First-principles data

Formula, Space group, Case, Method, Remark, Surface formation energy [J m⁻²]
(110) cubic TaO surface, Pm3̄m, 12.8-Å-thick slab, AM05, doubtful: it includes the strain energy of another functional's geometry, 2.97
(110) tetragonal Sc₄ZrRh₅ surface, P4/mmm, 6.8-Å-thick slab, optB88-vdW, doubtful: it includes the strain energy of another functional's geometry, 1.78
(100) tetragonal CaY₂O₂ surface, I4/mmm, 7.8-Å-thick slab, DFT-HSE06, doubtful: it includes the strain energy of another functional's geometry, 0.77
(311) cubic Mg₂Si surface, -, 17.2-Å-thick slab, rSCAN, doubtful: it includes the strain energy of another functional's geometry, 1.29
(110) monoclinic Nb₄VC₅ surface, C2/m, 11.8-Å-thick slab, DFT-r2SCAN, -, 3.12
(100) tetragonal LaPdAuGe₂ surface, P4/nmm, 4.4-Å-thick slab, DFT-PBEsol, -, 1.18
Cs2SnCl3Br, I4mm, "(100) surface, 13.7 Å film", PBEsol+D3, doubtful: it includes the strain energy of another functional's geometry, 0.24
(010) triclinic Ni₂SeTe₂ surface, P1̄, 10.6-Å-thick slab, HSEsol, doubtful: it includes the strain energy of another functional's geometry, 0.74
In2Sn5, Immm, "(100) surface, 6.7 Å film", DFT-r2SCAN, doubtful: it includes the strain energy of another functional's geometry, 0.23
(311) L12 TiCo₃ surface, -, 4.3-Å-thick slab, MEAM (force field), -, 2.63
(100) monoclinic Ti₃Zr₂C₂N₃ surface, C2/m, 9.0-Å-thick slab, DFT-PBEsol, -, 3.84
(110) tetragonal LaSc₅Rh₄ surface, P4/mmm, 9.1-Å-thick slab, rMS-RPBEl, doubtful: it includes the strain energy of another functional's geometry, 1.36